Q: What does r²SCAN with semicore states give for an O atom (bonded to 1 In, 2 Ga and 1 Zn at 1.91 to 2.23 Å) in amorphous InGaZnO4 with a low mass density of 5.53 g cm⁻³ (pristine, quenched model 6) (remark: such values missed their lab check; a learned potential made the glass)?
A: The nuclear quadrupole coupling constant C_Q of ¹⁷O is 2.70 MHz.